When Tc₂ScU in P4/mmm, #123 is calculated with r2SCAN meta-GGA, the number of electrons in occupied 4d states per Tc atom is 6.1 and the barycentre of the filled part of the Tc 4d band referenced to the Fermi energy is -2.25 eV.